α-Al2O3 in R-3c, Re on Al's site, in its lowest form at each charge / DD-r2SCAN (remark: not checked against measurements) / relaxation volume in charge state 0: 8.7 Å3
zinc telluride (ZnTe) in F-43m, Bi dopant on a Zn site, in its lowest form at each charge / DD-r2SCAN (remark: not checked against measurements) / V_rel (q = +1, E_F = VBM): 32.1 Å3 / Ω_rel for q = +1 with E_F at the conduction-band minimum: 49.0 Å3 / linear strain dependence of the formation energy under in-plane biaxial tension on (001), defect charge +1, Fermi level pinned at the valence band edge: -93 meV/% / formation energy change per unit tensile strain under [110] uniaxial stress, q = +1, E_F at the valence band maximum: -46 meV/%
CoSi in P213, H trapped at a vacancy of Si, H next to 3 Co / r2SCAN (remark: rough, from a coarse k-mesh) / defect relaxation volume: -1.3 Å3
disilicon dinitride oxide (Si2N2O) in Cmc21, vacancy–Al complex (V_O–Al_Si), in its lowest form at each charge / DD-r2SCAN (remark: not checked against measurements) / V_rel (q = +1, E_F = VBM): 8.7 Å3 / Ω_rel for q = +1 with E_F at the conduction-band minimum: 18.8 Å3 / linear strain dependence of the formation energy under in-plane biaxial tension on (001), defect charge +1, Fermi level pinned at the valence band edge: -82 meV/% / formation energy change per unit tensile strain under [100] uniaxial stress, q = +1, E_F at the valence band maximum: 61 meV/%